Computed values

crystal  case  functional  remark  N↑ − N↓ summed over all Cu atoms [electrons]  N↑ − N↓ summed over all N atoms [electrons]  N↑ − N↓ summed over all O atoms [electrons]  N↑ − N↓ summed over all Zn atoms [electrons]
ZnO  Cu-on-Zn substitution paired with a N-on-O substitution, +3 charge state, S = 1/2, symmetry close to Cs  HSE06  may be spin-contaminated  -0.48  1.06  0.38  0.04